Q: What does VASP (PBEsol with hybrid band edges) give for SnSe grown in a hydrogen ambient (10^0 bar, 520 °C, anion share 1) with Na at a doping level of 10^19.77 cm⁻³?
A: The log10 of the free hole concentration p in cm⁻³ is 19.78, the log10 of the compensating charge concentration in cm⁻³ is 15.75 and the dopant chemical potential relative to saturation is -0.124 eV.

Q: What does HSE06 defect energies in mass action give for WS2, doped with 10^20 cm⁻³ Ta, grown at 900 °C with anion share 0.8?
A: The log10 of the free hole concentration p in cm⁻³ is 18.91 and the dopant chemical potential relative to saturation is -0.529 eV.

Q: What does VASP (PBEsol) give for SnS, doped with 10^17.6 cm⁻³ Na, grown at 295 °C with anion share 1 and 10^−2.5 bar of hydrogen, annealed at 275 °C (remark: hydrogen from H2 or its compound with the anion, whichever gives it the lower chemical potential)?
A: The log10 of the free hole concentration p in cm⁻³ is 18.92 and the dopant chemical potential relative to saturation is -0.450 eV.

Q: What does VASP (PBEsol with hybrid band edges) give for WSe₂ doped to 10^20.6 cm⁻³ with niobium and grown at 1100 °C with the anion chemical potential a fraction 0.76 of the way from the anion-poor to the anion-rich limit?
A: The log10 of the free hole concentration p in cm⁻³ is 20.60, the log₁₀ of the solubility C_sol in cm⁻³ is 20.83 and the dopant chemical potential relative to saturation is -0.152 eV.

Q: What does VASP (PBEsol) give for 20% GaP-alloyed GaAs:Be (N_Be = 10^18.8 cm⁻³, T_growth = 1000 °C, anion share = 0.4)?
A: The log10 of the free hole concentration p in cm⁻³ is 18.80 and the dopant chemical potential relative to saturation is -0.853 eV.

Q: What does our DFT code (r2SCAN) give for Ga-doped Ge (10^20.22 cm⁻³) grown at 800 °C?
A: The log10 of the free hole concentration p in cm⁻³ is 20.22 and the dopant chemical potential relative to saturation is -0.531 eV.

Task: estimate the VASP (PBEsol with hybrid band edges) result for 4H-SiC:Al,Ge ([Al] = 10^18 cm⁻³, [Ge] = 10^19.8 cm⁻³, growth temperature 2200 °C, anion share 1).
Answer: log10 of the free hole concentration p in cm⁻³ 15.95, log10 of the compensating charge concentration in cm⁻³ 15.07 and dopant chemical potential relative to saturation -0.493 eV

Q: What does VASP (PBEsol) give for 4H-SiC, doped with 10^20.3 cm⁻³ Al, grown at 2100 °C with anion share 1?
A: The log10 of the free hole concentration p in cm⁻³ is 20.11 and the dopant chemical potential relative to saturation is -0.309 eV.

Q: What does HSE (25% exact exchange in Si, 33% in Ge) defect energies with mass action give for silicon containing 10^19.4 gallium atoms per cm³ as grown in a 10^−3.5 bar hydrogen ambient at 1200 °C?
A: The log10 of the free hole concentration p in cm⁻³ is 19.40, the log₁₀ of the solubility C_sol in cm⁻³ is 20.06 and the dopant chemical potential relative to saturation is -0.341 eV.

Q: What does VASP (PBEsol) give for B-doped diamond (C) grown at 1300 °C with a dopant concentration of 10^19 cm⁻³?
A: The log10 of the free hole concentration p in cm⁻³ is 17.73, the log₁₀ of the solubility C_sol in cm⁻³ is 19.83 and the dopant chemical potential relative to saturation is -0.492 eV.

Q: What does VASP (PBEsol with hybrid band edges) give for (Li, Al)-codoped ZnTe (10^20.4 and 10^20.2 cm⁻³, respectively) grown at 1000 °C and an anion share of 0.95?
A: The log10 of the free hole concentration p in cm⁻³ is 18.45, the acceptor level above the valence band maximum is 0.0447 eV, the log₁₀ of the solubility C_sol in cm⁻³ is 21.12 and the dopant chemical potential relative to saturation is -0.148 eV.

Task: estimate the DFT code (r2SCAN) result for MoS2 with 10% WS2, doped with 10^19.3 cm⁻³ Ta, grown at 1100 °C with anion share 0.75 and 10^−2 bar of hydrogen, annealed at 500 °C (remark: hydrogen from H2 or its compound with the anion, whichever gives it the lower chemical potential).
Answer: log10 of the free hole concentration p in cm⁻³ 18.77, acceptor level above the valence band maximum 0.0992 eV, log₁₀ of the solubility C_sol in cm⁻³ 20.86 and dopant chemical potential relative to saturation -0.979 eV